Calculated properties

formula, case, method, remark, average initial-state Si 2p BE shift due to the defect for the 2 atoms in the higher-valued of 2 groups 3.1 Å from its center [eV], "initial-state C 1s core-electron binding energy shift (ΔCEBE) induced by the defect on one atom lying 3.2 Å from its centre, the lower in value of 2 classes at that radius [eV]", defect-induced initial-state C 1s binding-energy shift for one atom 3.2 Å from the defect center (higher-valued of 2 site types at that distance) [eV]
SiO2/4H-SiC(1-100) stack, "interstitial C (charge 0; 0.9 Å into the 4H-SiC from the interface; nearest its centre are C at 0.0 Å, C at 1.4 Å and C at 1.5 Å) in a stack", PBEsol on HSE06 geometries, atoms' shifts narrowly missed their lab check; one small model of the interface; includes a wider rearrangement of the stack; atoms move off their sites, 0.26, -0.20, 0.05